Computed values

Cr3Si-type AlNb3
functional: MS1
near-Fermi-level density of states (DOS, window half-width ≈ 0.2 eV): 1.498 states/eV per atom